Calculated properties

When Na2IrBr6 (Fm-3m) is calculated with r²SCAN, the theoretical E_gap is 0.00 eV.
We ran PBEsol+DMFT on RbRuS2 (C2/c, monoclinic) (at 6 GPa) and found that its theoretical E_gap is 0.00 eV.
We ran HSE06+D3(BJ) on AsOFCl2 (P21/c) and found that its theoretical E_gap is 4.83 eV.
When CaFeSb2O6 (R3, rhombohedral) is calculated with HSE (remark: doubtful: the cell isn't fully relaxed), the theoretical E_gap is 2.46 eV.
When NaSrGeNbO6 (F-43m, cubic) (keeping the NaSrSnNbO6 lattice) is calculated with DD-PBE0, the theoretical E_gap is 4.20 eV.
When C28H16N2 (C2/c, monoclinic) (at 1.5 GPa) is calculated with r2SCAN+D4, the theoretical E_gap is 1.53 eV.
When GeBiSbSe4 (Pm, monoclinic) (Pm configuration, 67% heteroatomic pairs) is calculated with rev-vdW-DF2, the theoretical E_gap is 0.27 eV.
We ran HSE06+D3(BJ) on C28H12F4N4O2S2 (P-1) (at 1 GPa) and found that its theoretical E_gap is 0.75 eV.
When EuCo4P3 (P4/mmm, tetragonal) (under biaxial strain of +2% in the (001) plane, other dimensions fixed) is calculated with HSE, the theoretical E_gap is 0.00 eV.
We ran DFT-LDA on Al4B2N4AsP (Cm) and found that its theoretical E_gap is 0.56 eV.
When Pt3Mn4 (R3, rhombohedral) (at 20 GPa) is calculated with HSE (remark: not the ground state), the theoretical E_gap is 0.00 eV.
We ran HSE on ULa2O6 (P-3m1, trigonal) and found that its theoretical E_gap is 3.22 eV.
We ran rVV10 on Mo2NbSnS8 (Amm2) and found that its theoretical E_gap is 0.00 eV.
We ran GW (G₀W₀@r2SCAN) on Sr2PdH4 (I4/mmm, tetragonal) (keeping the Ca2PdH4 lattice) and found that its theoretical E_gap is 1.32 eV.
When IrAl8 (I4/mmm) is calculated with WC, the theoretical E_gap is 0.00 eV.
We ran DFT-LDA on titanium orthosilicate (TiSiO4) (F-43m, cubic) and found that its theoretical E_gap is 4.11 eV.